r2SCAN meta-GGA gives Ag2InAl in C2/m a reflectivity for light of wavelength 450 nm of 77 %, a reflectivity for light of wavelength 550 nm of 76 %, a reflectivity for light of wavelength 633 nm of 76 % and a reflectivity for light of wavelength 650 nm of 75 %. r2SCAN+rVV10 predicts that BaSrAuAl in R3m has a reflectivity for light of wavelength 450 nm of 57 %, a reflectivity for light of wavelength 550 nm of 59 %, a reflectivity for light of wavelength 633 nm of 60 % and a reflectivity for light of wavelength 650 nm of 62 %. r2SCAN meta-GGA gives ScCuZn2 in Cmcm a reflectivity for light of wavelength 450 nm of 59 %, a reflectivity for light of wavelength 550 nm of 60 %, a reflectivity for light of wavelength 633 nm of 59 % and a reflectivity for light of wavelength 650 nm of 59 %. r2SCAN meta-GGA gives Ca3Ga4Ge4 in Immm a reflectivity for light of wavelength 450 nm of 59 %, a reflectivity for light of wavelength 550 nm of 62 %, a reflectivity for light of wavelength 633 nm of 62 % and a reflectivity for light of wavelength 650 nm of 62 %. r2SCAN meta-GGA predicts that Y2Pt8As in Amm2 has a reflectivity for light of wavelength 450 nm of 56 %, a reflectivity for light of wavelength 550 nm of 58 %, a reflectivity for light of wavelength 633 nm of 61 % and a reflectivity for light of wavelength 650 nm of 62 %. r2SCAN meta-GGA predicts that CaPd7Te2 in I4/mmm has a reflectivity for light of wavelength 450 nm of 48 %, a reflectivity for light of wavelength 550 nm of 54 %, a reflectivity for light of wavelength 633 nm of 50 % and a reflectivity for light of wavelength 650 nm of 50 %. r2SCAN meta-GGA predicts that Ba2MgAg4Zn3 in P-4m2 has a reflectivity for light of wavelength 450 nm of 73 %, a reflectivity for light of wavelength 550 nm of 76 %, a reflectivity for light of wavelength 633 nm of 72 % and a reflectivity for light of wavelength 650 nm of 71 %. r2SCAN meta-GGA predicts that Pd3Pt2Sn2 in C2/m has a reflectivity for light of wavelength 450 nm of 48 %, a reflectivity for light of wavelength 550 nm of 54 %, a reflectivity for light of wavelength 633 nm of 58 % and a reflectivity for light of wavelength 650 nm of 59 %.